## rhombohedral Pb₅Sn₂S₅Se₂ (space group R3m), +3% biaxial strain in (101̄0), no Poisson relaxation
PBE results
harmonic mean of the directional hole effective masses: 0.216 m₀
E_strain: 12.20 meV/atom
average of the two in-plane principal stresses (tension taken as positive): 2.153 GPa

## Ta2O5 (space group Cmmm), +0.8% uniaxial strain along [100]
GLLB-SC results
harmonic mean of the directional hole effective masses: 2.702 m₀

## CdHg2Zn2Te5 (space group Imm2)
PBEsol results
remark: doubtful: the gap is so narrow that the bands may be inverted
harmonic mean of the directional hole effective masses: 0.072 m₀

## orthorhombic InVO₄ (space group Cmmm)
mBJ results
harmonic mean of the directional hole effective masses: 2.192 m₀

## Mg2Cd2HgSe5 (space group P3m1)
PBE results
remark: doubtful: the gap is so narrow that the bands may be inverted
harmonic mean of the directional hole effective masses: 0.173 m₀

## orthorhombic HfSn₃O₈ (space group Pmmm)
PBE results
remark: doubtful
harmonic mean of the directional hole effective masses: 1.782 m₀

## CsScMo2O8 (space group P-3m1), -0.5% uniaxial strain along [1-100]
PBE results
remark: doubtful
harmonic mean of the directional hole effective masses: 3.345 m₀

## hexagonal BeY₂P₂S (space group P6̄m2)
r2SCAN results
harmonic mean of the directional hole effective masses: 0.510 m₀

## tetragonal KLi₃H₈N₄ (space group I4̄)
vdW-DF-C09 results
remark: doubtful
harmonic mean of the directional hole effective masses: 5.138 m₀

## triclinic Li₂H₆SeSO₁₀ (space group P1), (010) plane strained biaxially by -0.8%
PBEsol results
remark: doubtful
harmonic mean of the directional hole effective masses: 4.078 m₀

## monoclinic Li₂TiO₃ (space group C2/c), (001) plane strained biaxially by -1.6%
PBE results
remark: doubtful
harmonic mean of the directional hole effective masses: 1.173 m₀

## tetragonal ZrGeO₄ (space group P4̄m2), under an applied pressure of 6 GPa
LDA results
remark: doubtful
harmonic mean of the directional hole effective masses: 1.456 m₀

## monoclinic HfZrTi₂S₈ (space group P2/m)
r²SCAN+D3(BJ) results
harmonic mean of the directional hole effective masses: 0.670 m₀

## tetragonal BaSrHf₂O₆ (space group P4/mmm), +1.6% biaxial strain in (110), no Poisson relaxation
RPBE results
remark: doubtful
harmonic mean of the directional hole effective masses: 1.363 m₀

## orthorhombic SnGe₂SiO₈ (space group Imm2)
PBEsol results
harmonic mean of the directional hole effective masses: 1.300 m₀

## trigonal SnZn₅S₆ (space group P3m1)
revPBE results
harmonic mean of the directional hole effective masses: 0.574 m₀